PBEsol ΔSCF on r2SCAN+rVV10 geometries predicts that a surface O atom (bonded to H and Zn, and to Si of the adsorbate; donating an H bond to O; 0.5 Å above the adsorbate-free surface's top heavy atom) beside reacted SiH2I2 (split into SiH2 (on O) and 2 × I (on Zn)) on hydroxylated wurtzite ZnO(0001), with 5.6 bridging OH per nm² (coverage 0.92 per nm²) (remark: its lab check passed, but had no case like this; the slab has an unscreened polarization field; the slab's own field lowers the top's lines by roughly 0.2 eV against the substrate's; other products may be lower) has a binding energy E$_{b}$ of the oxygen 1s level with respect to the vacuum level of the surface without adsorbates (calibrated to one measured line) of 535.58 eV and an O 1s relative binding energy (substrate line set to zero) of 2.06 eV.

r2SCAN ΔSCF on r2SCAN+rVV10 geometries predicts that a surface O atom (bonded to H and Hf, and to Ti of the adsorbate; donating an H bond to O; 0.1 Å below the adsorbate-free surface's top heavy atom) beside the adsorbed product of the step O-H* + Ti(OiPr)4 → O-Ti(OiPr)3* + iPrOH on hydroxylated m-HfO$_{2}$(-111) with 2.3 terminal OH, 2.3 bridging OH and 2.3 H$_{2}$O per nm² (0.76 nm⁻² coverage) (remark: its lab check passed, but had no case like this; the product may have lower forms) has a binding energy E$_{b}$ of the oxygen 1s level with respect to the vacuum level of the surface without adsorbates (calibrated to one measured line) of 535.78 eV, an O 1s relative binding energy (substrate line set to zero) of 1.04 eV, an initial-state O 1s chemical shift referenced to the substrate signal of 0.43 eV and an O 1s final-state shift vs. the substrate line of 0.61 eV.

r2SCAN ΔSCF on r2SCAN+rVV10 geometries predicts that an O atom (in Cl2MoO2; bonded to Mo, and to 2 Ti of the surface) of reacted MoO2Cl2 (turned into Cl2FMoO2 (with F from the slab, on F and Ti)) on fluorinated anatase TiO2(101), with 5.2 terminal F and 5.2 bridging F per nm² (coverage 0.86 per nm²) (remark: its lab check passed, but had no case like this; other products may be lower) has a binding energy E$_{b}$ of the oxygen 1s level with respect to the vacuum level of the surface without adsorbates (calibrated to one measured line) of 537.48 eV, an O 1s relative binding energy (substrate line set to zero) of 0.14 eV, an initial-state O 1s chemical shift referenced to the substrate signal of 0.02 eV and an O 1s final-state shift vs. the substrate line of 0.12 eV.

r2SCAN ΔSCF on r2SCAN+rVV10 geometries gives an O atom (bonded to 3 Al of the surface) of reacted W(CO)6 (split into C6O5W (on Al) and O (on Al)) on adsorbate-free Al(111) (0.91 nm⁻² coverage) (remark: its lab check passed, but had no case like this; other products may be lower) a BE(O 1s) relative to the Fermi edge with single-line experimental calibration of 530.99 eV.